AlN (aluminium nitride), Hf_Al–Vac_N complex, total magnetic moment 1 μB for q = +1 and 2 μB for q = 0; HISS; configuration coordinate displacement ΔQ for the +1/0 transition 1.51 amu^½ Å; peak atomic displacement for the +1/0 charge-state pair 0.09 Å
clean GaN(10-10) surface, surface Ga atom (bonded to 4 N, and to Al of the adsorbate; 1.1 Å below the adsorbate-free surface's top heavy atom) beside reacted AlMe2(OiPr) (split into C4H10AlO (on Ga and N) and CH3 (on Ga)), adsorption density 1.01 nm⁻²; r2SCAN on r2SCAN+rVV10 geometries (remark: other products may be lower); ground-state q_Bader(Ga) 1.55 e; Bader charge of Ga with the core hole (hole charge included) 1.86 e
elementary step CH2N* → HCN* + H* on the Al/Cu-terminated η2-CuAl(001) surface, with cell axes ordered b < c < a; optB88-vdW//rev-vdW-DF2 (remark: the same calculation in rev-vdW-DF2 missed its lab check); activation energy from the adsorbed reactant 1.23 eV
one CO molecule on free-standing graphene with a six-atom hole (one ring), dissociated and chemisorbed; r2SCAN+rVV10 (remark: one such state, which may not be the lowest); maximum displacement magnitude u_max among sheet atoms 0.31 Å
outward F diffusion step at the Ti5Si3(0001) surface terminated by Si and Ti, θ_F = 2.1 nm⁻², IS: lowest subsurface minimum at depth ≤ 2.15 Å, FS: lowest on-surface minimum; r2SCAN+rVV10 on rescaled rev-vdW-DF2 geometries (remark: not checked against measurements; the slab may have a lower magnetic state; not fully relaxed); E_a (overall, without ZPE) 0.56 eV
InSb (indium monoantimonide), Re_In center; HSE (remark: an unsure finite-size correction; spin-orbit coupling matters here, and is left out; less sure for a partly filled d or f shell; a charge may not be stable; this method missed its lab check); (+1/0) CTL above the VBM 0.03 eV; (+1/0) CTL below the CBM 0.33 eV
clean (10-10) surface of β-Si3N4, Cl atom (bonded to B, and to Si of the surface; one of 2 alike) of intact adsorbed BCl3, adsorption density 0.76 nm⁻²; r2SCAN ΔSCF on r2SCAN+rVV10 geometries (remark: its lab check passed, but had no case like this; at best metastable, as a reacted form is lower; a bond of the surface opens); Cl 2p3/2 BE (vs. E_vac of the adsorbate-free surface, one-point calibration to experiment) 207.05 eV
gas-phase abstraction channel Co(tmeda)Cl2 + OH → Co(CH3N(CH3)CH2CHN(CH3)CH3)Cl2 + H2O, tmeda: tetramethylethylenediamine; PBE0-D3(BJ)//ωB97X-D3(BJ) (remark: the same calculation in ωB97M-V missed its lab check on activation energies; spin-contaminated; part of the path wasn't followed, so the barrier may be higher; a far lower saddle may exist); ΔH‡ (298 K, triplet path, vs. separated reactants) -10.0 kJ mol⁻¹
a single Co adatom on Ta(110) with Pb in a quarter of its top layer; r2SCAN+rVV10 (remark: the adatom is metastable, as it's lower once it enters or rearranges the surface; functionals disagree on its spin; the added element's arrangement is assumed); energy change for site exchange with a surface atom -1.197 eV
bare, unpassivated (001) surface of the monoclinic polymorph of HfO2, surface Hf atom (bonded to 6 O; 0.9 Å below the adsorbate-free surface's top heavy atom) beside reacted Si2H6 (split into H5Si2 (on Hf and O) and H (on Hf)), adsorption density 0.95 nm⁻²; r2SCAN ΔSCF on r2SCAN+rVV10 geometries (remark: its lab check passed, but had no case like this; the surface is metastable, as it has a lower form; its calibration, in a metal, may not carry over; other products may be lower; less sure for a transition metal in a compound); Hf 4f7/2 BE (vs. E_vac of the adsorbate-free surface, one-point calibration to experiment) 22.08 eV
self-trapped holes (a peroxide at charge +2) in amorphous In-Ga-Zn oxide (In:Ga:Zn = 2:3:1), E_F at the CBM, relative to the defect-free film; HSE06 (relaxed in HSE06) (remark: a learned potential made the glass; not checked against measurements, and a related check on crystals missed); site-to-site scatter (1σ) in formation energy at the VBM, charge +2 0.50 eV
brookite TiO2(111) (Pbca, free-standing slab, 4 cation layers), 4 adsorbed H2O per face per 74 Å² surface unit cell, indices based on a 9.2 × 5.4 × 5.1 Å unit cell; r2SCAN+rVV10 (remark: not checked against measurements; sensitive to the arrangement of H); absolute vacuum-level difference between the two surfaces 0.00 eV; change in ionization potential relative to the bare film (from the bulk VBM, averaged over both surfaces) -0.88 eV
aqueous cleavage of the Si-N bond of Si(OPO(OH)2)(OH)2-NHSiH3 (a cluster model of nitride in phosphoric acid) by F⁻ with NH4⁺, reactants plus 3 explicit H2O, preformed etchant complex conc. 1 M, associative mechanism; PBE0-D3(BJ)/SMD//B3LYP-D4 (remark: this method missed its lab check); Gibbs energy change ΔG for forming the prereaction complex from the separated reactants at 25 °C -36.8 kJ mol⁻¹; Gibbs energy of activation Δ‡G for TS1 measured from the isolated reactants (formation of the Si-F bond, 25 °C) 6.2 kJ mol⁻¹; ΔG_IM relative to the sum of the isolated reactants (adduct intermediate, T = 25 °C) -49.4 kJ mol⁻¹; Gibbs free energy of TS2 (Si–N bond cleavage) relative to the separated reactants at 25 °C -40.3 kJ mol⁻¹; relative Gibbs energy of the post-reaction complex (25 °C, separated reactants as zero) -66.6 kJ mol⁻¹
amorphous multicomponent oxide with In, Ga and Zn cations in a mole ratio of 5:1:6, Zn atom (bonded to 4 O; 3.67 Å from the defect) at an O vacancy holding one H (charge +1; as H on metal; the missing O was bonded to 2 In and 1 Ga; nearest metals Ga at 1.8 Å, In at 2.5 Å, In at 2.5 Å, Zn at 3.2 Å and In at 3.6 Å); LAK on r2SCAN geometries (remark: such values missed their lab check; a learned potential made the glass); ⁶⁷Zn NQCC (C_Q) 19.6 MHz
HfZrO4 (hafnium zirconate) [Pc, monoclinic], C_O center, O site, 2 Hf + 2 Zr neighbours at a mean 2.19 Å, net moment 1 μB at charge +3 and 0 μB at charge +2; r²SCAN (remark: it has rearranged away from the named sites; the host also self-traps holes; such barriers missed their lab check, and real ones can be far lower); classical barrier for hole capture at charge state +2 (configuration-coordinate diagram) 0.27 eV; Marcus barrier height for hole trapping at the defect with charge +2 0.28 eV
gaseous IrCp(CO)(NH3), name: ammine(carbonyl)(cyclopentadienyl)iridium; binary-encounter-Bethe (BEB) theory on G0W0 levels//ωB97X-D3(BJ) (remark: not checked against measurements); total cross section for ionization by electron impact at 50 eV 27.0 Å²; total cross section for ionization by electron impact at 70 eV 28.1 Å²; total cross section for ionization by electron impact at 100 eV 27.1 Å²; total cross section for ionization by electron impact at 200 eV 21.5 Å²; total cross section for ionization by electron impact at 500 eV 12.6 Å²; total cross section for ionization by electron impact at 1000 eV 7.65 Å²